Calculated properties

[vdW-DF] SrCuBi (P63/mmc): computed highest occupied to lowest unoccupied eigenvalue gap = 0.000 eV
[DFT (r2SCAN)] Pd2Au2Cu (C2/m), Cd incorporated on the Pd sublattice (Cd_Pd) (next to 7 Au, 3 Cu and 2 Pd), 12.5% Cd doping: a-axis lattice constant = 8.862 Å, lattice constant b = 3.933 Å, c lattice constant = 8.920 Å, doped-site bond distance d_avg, averaged over the 12 nearest neighbours = 2.834 Å, ΔV_atom/V_atom = 1.369 %
[DFT (PBEsol)] alpha-La2W2O9, P incorporated on the O sublattice (P_O) (site 7 of 9), substituted fraction x = 1/18: energy of substitution = 6.25 eV
[HISS+SOC] Co2ZrGe2 (I4/mmm), (100) slab, t_film = 3.8 Å: electronic DOS in a window of about ±0.2 eV centered on the Fermi energy = 0.260 states/eV per atom
[r2SCAN+D3(BJ)] TiAl2Cl8 (C2/c), neutral Al-on-Ti antisite, 44-atom cell: average outward displacement of the defect's nearest neighbors = 0.034 Å, largest atomic shift in the host crystal = 0.158 Å
[DFT (PBEsol)] spinel Sc2MnS4, neutral Sc monovacancy (V_Sc), supercell size: 28 atoms, reference: pure elements (remark: not the ground state): formation energy = 7.12 eV
[DFT (PBEsol)] PbCdSn2Se4 (Pmmm): shear modulus (VRH average) = 26.93 GPa, polycrystalline Young's modulus (Hill) = 69.98 GPa, Poisson's ratio (Hill) = 0.299, longitudinal sound speed in the polycrystalline material = 3.659 km s⁻¹, S-wave velocity of the polycrystalline material = 1.959 km s⁻¹, Debye temperature ΘD from the average sound velocity = 220.4 K
[DFT (r2SCAN)] CsCl-type IrAl, Rh incorporated on the Ir sublattice (Rh_Ir), substituted fraction x = 1/16: energy of substitution = -0.29 eV
[DFT (r2SCAN)] CaO3, (010) thin film, approximately 9 Å thick, with S on the outermost O sites: computed lowest direct bandgap = 2.471 eV
[hybrid DFT (HSE06)] CoPd3Ni4 (I4/mmm), (100) surface, 5.5 Å film (remark: doubtful: the cells may be in different spin or electronic states, so their differences needn't come from the stated change): electronic DOS in a window of about ±0.2 eV centered on the Fermi energy = 0.316 states/eV per atom, electron spin polarization in an energy window around EF = -37.36 %, largest single-site spin moment (m_max) = 2.376 μ_B
[r2SCAN+rVV10] zircon-type YVO4, Pt incorporated on the Y sublattice (Pt_Y), substituted fraction x = 1/6: computed highest occupied to lowest unoccupied eigenvalue gap = 0.821 eV
[r2SCAN+SOC] Ba4Ge2O (P2_1/m), Pb incorporated on the Ge sublattice (Pb_Ge) (site 1 of 2), substituted fraction x = 1/8: electronic DOS in a window of about ±0.4 eV centered on the Fermi energy = 0.297 states/eV per atom
[revTPSS] ullmannite-type IrSbS (remark: doubtful: it includes the strain energy of another functional's geometry): enthalpy of formation = -0.46 eV atom⁻¹
[DFT (r2SCAN)] Ruddlesden-Popper Ba2ZrO4 (I4/mmm), (100) surface, 4.2 Å film: surface energy = 0.79 J m-2
[vdW-DF-C09] Fe4Pt3Pd2 (C2/m), (001) slab, t_film = 23.0 Å: workfunction = 4.84 eV
[DFT (r2SCAN)] VPd (Pnma), (110) slab, t_film = 7.9 Å (remark: doubtful: the cells may be in different spin or electronic states, so their differences needn't come from the stated change): surface energy = 2.16 J m-2
[HISS] Ag4Al (I4/m): electronic DOS in a window of about ±0.2 eV centered on the Fermi energy = 0.232 states/eV per atom
[DFT (r2SCAN)] Fe4CoGa (P4/mmm): electronic DOS in a window of about ±0.2 eV centered on the Fermi energy = 0.556 states/eV per atom, electron spin polarization in an energy window around EF = -43.50 %, largest single-site spin moment (m_max) = 2.918 μ_B
[hybrid DFT (HSE06)] U2Co2Al (P4/mbm), Mn incorporated on the Co sublattice (Mn_Co), substituted fraction x = 1/12: electronic DOS in a window of about ±0.4 eV centered on the Fermi energy = 0.719 states/eV per atom
[DFT (r2SCAN)] Pt4Cu3 (R3), Pd incorporated on the Pt sublattice (Pd_Pt) (site 1 of 2), substituted fraction x = 1/16: a-axis lattice constant = 7.130 Å, c lattice constant = 6.592 Å, doped-site bond distance d_avg, averaged over the 12 nearest neighbours = 2.699 Å, ΔV_atom/V_atom = -0.124 %
[rVV10] VTe2H (R3m), neutral H monovacancy (v_H), supercell size: 28 atoms, reference: pure elements: formation energy = -0.08 eV
[MS0] Fe4As4SbP3 (Cm): conduction-band effective mass = 1.24 m₀
[DFT (r2SCAN)] In2GaAlTe4 (C2), (100) surface, 17.6 Å film (remark: doubtful: the cells may differ in a second way, such as a distortion that only some of them made, so their differences needn't come from the stated change): surface energy = 0.24 J m-2
[hybrid DFT (HSE06)] Pd2Au3Sn2 (C2/m) (remark: doubtful: it includes the strain energy of another functional's geometry): enthalpy of formation = -0.32 eV atom⁻¹